{"compound": "SnGe₃S₂Se₂", "space_group": "#6", "system": "+2.4% [010] uniaxial strain", "method": "rev-vdW-DF2", "directional harmonic mean hole mass ⟨1/mh*⟩⁻¹ [mₑ]": 0.530, "strain energy Es [meV per atom]": 2.135, "uniaxial tensile stress (negative in compression) [GPa]": 1.231}
{"compound": "WMoO6", "space_group": "Fm-3m", "system": "+2.4% biaxial strain in the (001) plane", "method": "r2SCAN", "strain energy Es [meV per atom]": 27.62, "average in-plane stress (tensile positive) [GPa]": 13.28}
{"compound": "Re₃Te₂Se₂Br", "system": "free-standing 2D crystal", "method": "revTPSS", "IP [eV]": 5.97}
{"compound": "PbFe2SnO6", "space_group": "P4/mmm", "system": "at 1.5 GPa", "method": "PBEsol", "net spin moment [μB per atom]": 0.64}
{"compound": "Nb₂CN", "space_group": "#74", "method": "PBE", "density [g cm⁻³]": 7.942, "average nearest-neighbor distance ⟨dNN⟩ [Å]": 2.195, "cell parameter a [Å]": 6.308, "unit-cell edge length b [Å]": 8.915, "c lattice constant [Å]": 6.301}
{"compound": "w-boron arsenide", "observed": "BAs (F-43m): band gap 1.8 eV (approximate value)", "method": "GW (G0W0@PBE)", "calculated bandgap energy [eV]": 1.72}
{"compound": "Heusler VNi₂Sn", "method": "revPBE", "density of states N(E) averaged over approximately EF ± 0.2 eV [states/eV per atom]": 1.083, "Fermi-surface average of vF [10⁵ m/s]": 2.189, "largest local spin magnetic moment μ_spin [μ_B]": 0.000}
{"compound": "Pb₂InNbO₆ (lead indium niobate)", "space_group": "#123", "method": "PBEsol", "cell parameter a [Å]": 4.077, "c lattice constant [Å]": 8.227, "density [g cm⁻³]": 8.721, "average nearest-neighbor distance ⟨dNN⟩ [Å]": 2.149}
{"compound": "Sc₃YIn₂Ga₃N₉", "space_group": "#157", "system": "-1% [11̄00] uniaxial strain", "method": "PET-MAD-S 1.6 (machine-learned potential)", "V/N [Å^3/atom]": 11.2}
{"compound": "MgCuZn4O6", "space_group": "P3m1", "method": "MACE-MPA-0 (machine-learned potential)", "stiffness matrix element C44 [GPa]": 28.88, "VRH Poisson's ratio": 0.376, "polycrystalline P-wave velocity [km s⁻¹]": 5.886, "transverse elastic wave velocity in the polycrystal [km s⁻¹]": 2.628, "Debye temperature ΘD from the average sound velocity [K]": 382.7}
{"compound": "SiC (silicon carbide)", "space_group": "#187", "observed": "SiC (phase not stated): bulk modulus 214 GPa (ceramic, armour-grade tile, density 3.152 g/cm3, ultrasonic)", "method": "rev-vdW-DF2", "compression modulus [GPa]": 94}
{"compound": "CsCl-type cobalt aluminide", "observed": "bulk modulus 162 GPa (CsCl type)", "method": "MACE-MPA-0 (machine-learned potential)", "compression modulus [GPa]": 190}
{"compound": "InGaPAs", "space_group": "#160", "system": "+1.5% [0001] uniaxial strain", "method": "PBEsol", "cell parameter a [Å]": 4.055, "c lattice constant [Å]": 20.42, "density [g cm⁻³]": 4.974, "average nearest-neighbor distance ⟨dNN⟩ [Å]": 2.481, "shortest Ga–X distance (X in the first shell) [Å]": 2.451, "distance from gallium to the furthest atom in its first coordination sphere [Å]": 2.461}
{"compound": "β-silicon nitride", "space_group": "#176", "system": "at 6 GPa", "observed": "Si3N4 (amorphous): electron mass 0.5 m_e (film, approximate value)", "method": "optB88-vdW", "conduction-band effective mass [mₑ]": 0.50}
{"compound": "Ga5P2As2Sb", "space_group": "Cm", "system": "-3% biaxial strain in the (001) plane", "method": "PBEsol", "directional harmonic mean hole mass ⟨1/mh*⟩⁻¹ [mₑ]": 0.233, "strain energy Es [meV per atom]": 18.47, "average in-plane stress (tensile positive) [GPa]": -4.382}
{"compound": "1T-nickel ditelluride", "space_group": "#164", "system": "under biaxial strain of +2% in the (0001) plane, other dimensions fixed", "method": "LDA", "density of states N(E) averaged over approximately EF ± 0.2 eV [states/eV per atom]": 0.536, "Fermi-surface average of vF [10⁵ m/s]": 5.861, "strain energy Es [meV per atom]": 10.25, "average in-plane stress (tensile positive) [GPa]": 3.540}
{"compound": "In2PAs", "space_group": "P-4m2", "system": "+2% biaxial strain in the (110) plane", "method": "PET-OMAD-S (machine-learned potential)", "remark": "without LO-TO splitting", "maximum zone-center phonon frequency (no LO-TO splitting) [cm-1]": 289}
{"compound": "ZrNiSi2", "space_group": "Pmn21", "system": "-1.5% biaxial strain in the (010) plane, other dimensions held", "method": "SCAN", "density of states N(E) averaged over approximately EF ± 0.2 eV [states/eV per atom]": 0.263}
{"compound": "SrBiSbO₆", "space_group": "#149", "system": "at 10 GPa", "method": "PBEsol", "calculated Eg^dir [eV]": 2.187}
{"compound": "SnSi2", "space_group": "C2/m", "method": "r2SCAN", "density [g cm⁻³]": 4.000, "average nearest-neighbor distance ⟨dNN⟩ [Å]": 2.446, "cell parameter a [Å]": 17.80, "unit-cell edge length b [Å]": 4.026, "c lattice constant [Å]": 8.317, "lattice angle β of the conventional cell [°]": 103.1}
{"compound": "wurtzite AlN", "space_group": "P63mc", "system": "+1% uniaxial strain along [1-100], other dimensions held", "observed": "unstrained AlN (adamantine, P63mc): band gap 6.2 eV (300 K)", "method": "GW (G0W0@PBE)", "calculated bandgap energy [eV]": 5.52}
{"compound": "MoTaS₂Se₂", "space_group": "#187", "system": "constrained to the MoReS₂Se₂ lattice", "method": "PBE+D3(BJ)", "density of states N(E) averaged over approximately EF ± 0.2 eV [states/eV per atom]": 0.687}
{"compound": "CdTeMoO₆", "space_group": "#113", "system": "(001) in-plane biaxial strain of -1.2%", "method": "PET-OMat-S+D3(BJ) (machine-learned potential)", "strain energy Es [meV per atom]": 2.230, "average in-plane stress (tensile positive) [GPa]": -2.135}
{"compound": "Cs₂HfS₃", "space_group": "#11", "system": "-1.5% [001] uniaxial strain", "method": "PBEsol", "remark": "doubtful", "directional harmonic mean hole mass ⟨1/mh*⟩⁻¹ [mₑ]": 0.812}